Simulation summary

| compound | symmetry | theory | result | lab value |
|---|---|---|---|---|
| Ca₂Zr₂S₅ | P-3m1 | DFT (r2SCAN) | formation enthalpy -2.00 eV atom⁻¹ | - |
| ThFe5 | P6/mmm | DFT (r2SCAN) | transport spin polarisation Pt (negative for minority spin) 10 % | - |
| AgScP2S6 | P-31c | r2SCAN+D4 | static dielectric constant 10.0 | - |
| Sn₄P₃S | Pm-3m | DFT (r2SCAN) | r2SCAN logarithmically averaged phonon energy ħω_log 17.0 meV; λL (clean limit, r2SCAN) 43 nm; clean-limit coherence length (r2SCAN) 92 nm; relative width of the superconducting gap distribution on the Fermi surface (r2SCAN functional) 31 %; λ⟨ω²⟩ (r2SCAN) 302 meV² | - |
| monoclinic ferroelectric Sn₂P₂S₆ | - | r2SCAN+rVV10, at 0 K, by one route | spontaneous polarization Ps 30.3 μC/cm² | spontaneous polarisation 15 μC/cm² (ferroelectric, single crystal, 293 K, optical hysteresis loop) |
| BaPd | Pm-3m | DFT (r2SCAN) | net magnetic moment μ 0.00 μ_B/atom | - |
| PdCdAs | F-43m | r2SCAN+rVV10, for the best-conducting or the mean polarisation | energy of the first plasmon for the polarisation of highest conductivity or averaged over polarisations 8.00 eV | - |
| CaMgF₄ | Cmc2₁ | DFT (r2SCAN) | formation enthalpy -3.98 eV atom⁻¹ | - |
| NaNO | C2/m | hybrid DFT (HSE06) | computed direct band gap 3.77 eV | - |
| BaYAgTe3 | Cmcm | HSE06+D3 | computed E_gap 1.20 eV | - |
| La₂AsO₄(N₃) | P-1 | r2SCAN+rVV10 | lowest optical phonon frequency 61 cm^-1; highest zone-centre vibrational frequency including the LO shift 2237 cm^-1; summed width of the hyperbolic frequency windows 566 cm^-1; frequency of the softest polar mode 61 cm^-1 | - |
| Sr₂SnSe₃ | Imm2 | r2SCAN+rVV10 | formation enthalpy -1.73 eV atom⁻¹ | - |